formula	space group	functional	remark	E$_f$(Schottky) per formula unit, defects at infinite separation [eV]	E$_f$ of an antisite pair at infinite separation [eV]	E$_f$(V_Ti + Ti_i) at infinite separation [eV]	E$_f$(V_Si + Si_i) at infinite separation [eV]
titanium monosilicide (TiSi)	Pnma, #62	RPBE	not checked against measurements	4.19	6.42	7.91	6.12